First-principles data

Formula  Case  Functional  Remark  Fermi contact hyperfine constant of ⁷⁵As [MHz]  b(⁷⁵As) (anisotropic hf term, A∥ = a + 2b) [MHz]
zinc-blende GaAs  C$_{As}$–Ga$_{As}$, charge 0, spin 1/2, about Cs symmetry, nucleus: As with 4 Ga at 2.45 to 2.47 Å, 4.02 Å from the atom with the most spin, mean of 2 alike  DD-PBE0 on HSE06 geometries  probably depends on the cell's size; the isotropic part lacks core polarization  26.0  23.2